DFT results

HSE12s predicts that tetragonal RhNi4 (I4/mmm, #139) has a computed VBM–CBM gap of 0.00 eV.
HSE06 predicts that orthorhombic In2Au4BiSb (Amm2, #38) has a computed VBM–CBM gap of 0.00 eV.